Calculated properties

[TM] BiTiSe2 in P-6m2, #187: average electron speed at the Fermi level = 4.652 10⁵ m/s, spin polarization near the Fermi level = 2.96 %, largest atomic spin magnetic moment = 0.485 Bohr magnetons
[PBEsol] AlZn2 in P-3m1, #164 (remark: doubtful): average electron speed at the Fermi level = 12.29 10⁵ m/s, (ρλ)_avg over directions = 8.296 10⁻¹⁶ Ω m², c-axis resistivity–mean free path product = 10.25 10⁻¹⁶ Ω m²
[r2SCAN] ZnNiPtTi in I-4m2, #119, [100] axis strained uniaxially by -1.5%: average electron speed at the Fermi level = 1.844 10⁵ m/s, E_strained − E_unstrained = 0.646 meV per atom, uniaxial stress σ (positive in tension) = -1.071 GPa
[r²SCAN-L] SrBa3 in P4/mmm, #123: average electron speed at the Fermi level = 2.502 10⁵ m/s
[PBEsol] ZnZrSc2 in P4/mmm, #123: average electron speed at the Fermi level = 2.376 10⁵ m/s, Voigt–Reuss–Hill shear modulus = 41.52 GPa, modulus of elasticity (Hill average) = 105.7 GPa, unscreened plasma energy averaged over polarisation directions = 3.394 eV, bare in-plane plasma frequency ω_p,ab = 3.585 eV, c-axis Drude plasma frequency = 2.975 eV
[HISS] RhIrW2 in Cmmm, #65 (remark: doubtful): average electron speed at the Fermi level = 8.083 10⁵ m/s
[LDA (VWN)] Ga2CuRu in P4/mmm, #123, fixed RuIrGa2 cell (remark: doubtful): average electron speed at the Fermi level = 5.244 10⁵ m/s
[mBEEF] PtCa2B in R3m, #160 (remark: doubtful): average electron speed at the Fermi level = 3.631 10⁵ m/s
[r2SCAN] RhNiY in P-6m2, #187, fixed YNiCu cell: average electron speed at the Fermi level = 1.918 10⁵ m/s, largest atomic spin magnetic moment = 0.000 Bohr magnetons
[WC] B33 AlZr (remark: doubtful): average electron speed at the Fermi level = 3.842 10⁵ m/s
[WC] GaPt in P63/mmc, #194 (remark: doubtful): average electron speed at the Fermi level = 10.21 10⁵ m/s
[PBEsol] CuTi3 in P4/mmm, #123 (remark: doubtful): average electron speed at the Fermi level = 2.163 10⁵ m/s
[HSE12s] ZrPb in Cmcm (remark: doubtful): average electron speed at the Fermi level = 3.654 10⁵ m/s
[r²SCAN+D3(BJ)-ATM+SOC] AlCdPt2 in P4/mmm, #123 (remark: doubtful): average electron speed at the Fermi level = 7.451 10⁵ m/s
[AM05] Sc2RuPt in P4/mmm (remark: doubtful): average electron speed at the Fermi level = 5.053 10⁵ m/s
[rMS-RPBEl] Cu3Li in Pmm2, #25 (remark: doubtful): average electron speed at the Fermi level = 7.971 10⁵ m/s